{"formula": "Ti2InN", "sg": "P63/mmc", "xc": "DFT (r2SCAN)", "density [g/cm³]": 6.52, "cohesive energy [eV/atom]": 5.35, "states at Fermi level [per eV per atom]": 0.543, "lab value": "density = 6.54 g/cm³ (hexagonal, X-ray density)"}
{"formula": "Ga2 O5 S2 Sr1 Y2", "sg": "I4/mmm", "xc": "hybrid DFT (HSE06)", "theoretical least direct gap [eV]": 3.46}
{"formula": "Se2 Te1 Zn3", "sg": "P3m1", "xc": "DFT (r2SCAN)", "formation energy [eV per atom]": -0.73}
{"formula": "C1 Pb2 Zr2", "sg": "P-3m1", "xc": "DFT (r2SCAN)", "remark": "the magnetic order is undecided", "largest atomic moment [μB]": 0.04, "magnetisation [T]": 0.03, "size of the spin polarisation at Fermi level [%]": 38}
{"formula": "Ta2N", "sg": "P-31m", "xc": "DFT (r2SCAN)", "shear modulus [GPa]": 162, "Young's modulus [GPa]": 412, "lab value": "Ta2N (P63/mmc): Young's modulus = 350 GPa (as-sputtered, less dense than annealed film, on sapphire, nanoindentation)"}
{"formula": "Al1 Cu1 I4", "sg": "I-4", "xc": "r2SCAN+rVV10", "magnetic moment [μB per atom]": 0.00}
{"formula": "Al1 Pb1 Pt6", "sg": "I4/mmm", "xc": "DFT (r2SCAN)", "density [g/cm³]": 16.57, "energy above competing phases [meV/atom]": 67, "cohesive energy [eV/atom]": 5.44, "states at Fermi level [per eV per atom]": 0.72}
{"formula": "La7 Mn7 O24 Ta1", "sg": "R3", "xc": "hybrid DFT (HSE06)", "theoretical band gap [eV]": 1.14}